## a-InGaZnO4 (cooling rate 3 K/ps), O atom (bonded to 2 In, 1 Ga and 1 Zn at 1.91 to 2.20 Å), defect-free, quenched sample 4
DFT (r2SCAN) results
remark: such values missed their lab check; a learned potential made the glass
quadrupole coupling C_Q of ¹⁷O: 1.18 MHz
field-gradient asymmetry η: 0.80

## amorphous multicomponent oxide with In, Ga and Zn cations in a mole ratio of 1:1:2, O atom (bonded to 2 In, 1 Ga and 1 Zn at 1.87 to 2.31 Å), defect-free, quenched sample 6
HSE06 on r2SCAN geometries results
remark: such values missed their lab check; a learned potential made the glass
quadrupole coupling C_Q of ¹⁷O: 3.50 MHz

## amorphous multicomponent oxide with In, Ga and Zn cations in a mole ratio of 2:1:1, O atom (bonded to 1 In, 1 Ga and 1 Zn at 1.79 to 2.08 Å), defect-free, quenched sample 5
HSE06 on r2SCAN geometries results
remark: such values missed their lab check; a learned potential made the glass
quadrupole coupling C_Q of ¹⁷O: 4.82 MHz

## a-GaZnO (Ga:Zn = 1:1), O atom (neighbours Ga at 1.91 Å (which has 4 O), Zn at 1.96 Å (3 O), Zn at 2.07 Å (4 O), Zn at 2.14 Å (4 O); 3.06 Å from the defect) at an O vacancy holding one H (charge -1; as H on metal; the missing O was bonded to 1 Ga and 3 Zn; nearest metals Ga at 1.5 Å, Zn at 1.7 Å, Zn at 1.8 Å, Zn at 2.0 Å and Ga at 3.3 Å)
DFT (r2SCAN) results
remark: such values missed their lab check; a learned potential made the glass; metals trap two of the electrons, and in HSE06 such forms are almost never as stable as charge +1
quadrupole coupling C_Q of ¹⁷O: 1.74 MHz
field-gradient asymmetry η: 0.36

## amorphous In-Ga-Zn oxide (In:Ga:Zn = 4:2:3), O atom (bonded to 3 In and 1 Zn; 3.28 Å from the defect) at an O vacancy holding two H (charge +2; as one H on metal and a hydroxyl; the missing O was bonded to 4 In; nearest metals In at 2.1 Å, In at 2.3 Å, In at 2.6 Å, In at 2.6 Å and In at 3.3 Å)
LAK on r2SCAN geometries results
remark: such values missed their lab check; a learned potential made the glass
quadrupole coupling C_Q of ¹⁷O: -2.71 MHz

## amorphous multicomponent oxide with In, Ga and Zn cations in a mole ratio of 3:1:2, O atom (bonded to 3 In and 1 Zn; 3.53 Å from the defect) at interstitial H (charge -1; as a hydroxyl; nearest metals In at 2.6 Å, In at 2.6 Å, Ga at 2.7 Å, Zn at 2.8 Å and In at 3.1 Å)
HSE06 on r2SCAN geometries results
remark: such values missed their lab check; a learned potential made the glass; it may ionize in a larger cell; metals trap two of the electrons, and in HSE06 such forms are almost never as stable as charge +1
quadrupole coupling C_Q of ¹⁷O: 3.23 MHz

## amorphous In-Ga-Zn oxide (In:Ga:Zn = 10:1:1), O atom (bonded to 4 In at 2.07 to 2.33 Å), defect-free, quenched sample 1
r2SCAN with semicore states results
remark: such values missed their lab check; a learned potential made the glass
quadrupole coupling C_Q of ¹⁷O: -2.46 MHz

## amorphous multicomponent oxide with In, Ga and Zn cations in a mole ratio of 5:1:6, O atom (bonded to 2 In and 2 Zn; 3.88 Å from the defect) at an O vacancy (charge 0; the missing O was bonded to 2 In and 2 Zn; nearest metals Zn at 2.1 Å, In at 2.3 Å, Zn at 2.3 Å, In at 2.5 Å and Zn at 2.9 Å)
DFT (r2SCAN) results
remark: such values missed their lab check; a learned potential made the glass; it may ionize in a larger cell
quadrupole coupling C_Q of ¹⁷O: 2.88 MHz
field-gradient asymmetry η: 0.88

## a-InGaO (In:Ga = 1:1), O atom (bonded to 2 In and 1 Ga at 1.85 to 2.16 Å), defect-free, quenched sample 4
LAK on r2SCAN geometries results
remark: such values missed their lab check; a learned potential made the glass
quadrupole coupling C_Q of ¹⁷O: 4.68 MHz

## amorphous Ga-Zn oxide (Ga:Zn = 1:5), O atom (bonded to 1 Ga and 3 Zn; 2.98 Å from the defect) at an O vacancy (charge 0; the missing O was bonded to 2 Ga and 1 Zn; nearest metals Ga at 1.4 Å, Ga at 1.6 Å, Zn at 1.7 Å, Zn at 3.3 Å and Zn at 3.4 Å)
LAK on r2SCAN geometries results
remark: such values missed their lab check; a learned potential made the glass; the sign means little, as η is near 1
quadrupole coupling C_Q of ¹⁷O: -1.79 MHz

## amorphous multicomponent oxide with In, Ga and Zn cations in a mole ratio of 5:1:3, O atom (bonded to 2 In and 2 Zn; 2.88 Å from the defect) at an O vacancy (charge 0; the missing O was bonded to 3 In and 1 Zn; nearest metals In at 1.7 Å, In at 1.8 Å, In at 2.7 Å, Zn at 2.7 Å and In at 3.6 Å)
DFT (r2SCAN) results
remark: such values missed their lab check; a learned potential made the glass
quadrupole coupling C_Q of ¹⁷O: 2.86 MHz
field-gradient asymmetry η: 0.65

## a-InZnO (In:Zn = 1:1), O atom (bonded to 3 In; to 3 In and 1 Zn without the defect; 1.94 Å from the defect) at an O vacancy (charge +2; the missing O was bonded to 4 In; nearest metals In at 1.8 Å, In at 2.3 Å, In at 2.7 Å, In at 2.7 Å and In at 3.4 Å)
DFT (r2SCAN) results
remark: such values missed their lab check; a learned potential made the glass; the structure isn't a minimum in HSE06; includes a lasting rearrangement of the glass
quadrupole coupling C_Q of ¹⁷O: 3.06 MHz
field-gradient asymmetry η: 0.41